## AgAl2O3Cl in Cm
r²SCAN results
remark: doubtful
hole mass (harmonic mean over directions): 1.552 m_e

## Cs2KCl3 in #164
MS0 results
remark: doubtful
hole mass (harmonic mean over directions): 2.188 m_e

## KLi2Bi in #59
TASK results
hole mass (harmonic mean over directions): 0.390 m_e

## Cu2ZnBr4 in #111
AM05 results
hole mass (harmonic mean over directions): 1.094 m_e
shear modulus (Hill average): 10.45 GPa
Young's modulus (Hill average): 27.51 GPa
elastic constant C11: 33.21 GPa
elastic constant C12: 19.79 GPa

## ScRhZn2Cd2 in #44
PBEsol results
remark: doubtful: the gap is so narrow that the bands may be inverted
hole mass (harmonic mean over directions): 0.147 m_e

## Zn6SSe2Te3 in #156
GLLB-SC results
hole mass (harmonic mean over directions): 0.295 m_e

## HfSn3SSe7 in #156
rVV10 results
hole mass (harmonic mean over directions): 0.561 m_e
shear modulus (Hill average): 18.52 GPa
Young's modulus (Hill average): 47.16 GPa
elastic constant C11: 100.0 GPa
elastic constant C12: 27.41 GPa

## ZnHfN2 in #122
PBEsol results
remark: doubtful
hole mass (harmonic mean over directions): 1.358 m_e

## ScAuO2 in #194, biaxially strained by -0.5% in the (0001) plane
LAK results
hole mass (harmonic mean over directions): 0.613 m_e

## BiSbO4 (bismuth antimonate) in #88
LDA results
hole mass (harmonic mean over directions): 1.617 m_e

## Cu2SnO2 in #15
r2SCAN+rVV10 results
hole mass (harmonic mean over directions): 0.886 m_e

## Sn5PbO8 in #2
rVV10 results
hole mass (harmonic mean over directions): 0.945 m_e
shear modulus (Hill average): 24.93 GPa
Young's modulus (Hill average): 61.12 GPa
highest zone-centre vibration of the computed cell: 621.3 cm⁻¹
energy of mixing from Sn3O4 and Pb3O4 in the P21/c structure: 87.31 meV/atom
Poisson's ratio (Hill average): 0.226

## Cs3TaS2Po2 in Fmm2
PBEsol results
remark: doubtful
hole mass (harmonic mean over directions): 0.947 m_e

## CuTlGeS4 in #82
PBEsol results
hole mass (harmonic mean over directions): 0.279 m_e
shear modulus (Hill average): 18.87 GPa
Young's modulus (Hill average): 48.45 GPa
elastic constant C11: 53.61 GPa
elastic constant C12: 23.78 GPa

## RbTaSBr4 in C2
rVV10 results
remark: doubtful
hole mass (harmonic mean over directions): 1.721 m_e

## Na2LaBiS4 in #10
PBEsol results
hole mass (harmonic mean over directions): 0.545 m_e
shear modulus (Hill average): 24.75 GPa
Young's modulus (Hill average): 62.12 GPa
Poisson's ratio (Hill average): 0.255
longitudinal speed of sound in a polycrystal: 4.094 km/s

## LaYV2O8 in #82
SOGGA results
hole mass (harmonic mean over directions): 2.113 m_e
highest zone-centre vibration of the computed cell: 833.6 cm⁻¹

## SrTiN2 in I-42d
r2SCAN-L results
hole mass (harmonic mean over directions): 1.363 m_e

## Cs2SrHgCl6 in Fm-3m
LDA results
hole mass (harmonic mean over directions): 0.786 m_e

## HgHI in #1
LDA results
remark: doubtful
hole mass (harmonic mean over directions): 1.843 m_e

## Mg4BeCdTe6 in #8
PBEsol results
hole mass (harmonic mean over directions): 0.430 m_e
shear modulus (Hill average): 14.02 GPa
Young's modulus (Hill average): 37.65 GPa
highest zone-centre vibration of the computed cell: 420.1 cm⁻¹
energy of mixing from Be5CdTe6 and Mg5CdTe6 in the P31m structure: 13.40 meV/atom
Poisson's ratio (Hill average): 0.343

## NaAg2AlF6 in #225
r²SCAN results
remark: doubtful
hole mass (harmonic mean over directions): 3.505 m_e

## CdSb2 in #33
GAM results
hole mass (harmonic mean over directions): 0.385 m_e
highest zone-centre vibration of the computed cell: 163.9 cm⁻¹

## SrYCuSe3 in #63
HLE16 results
hole mass (harmonic mean over directions): 0.738 m_e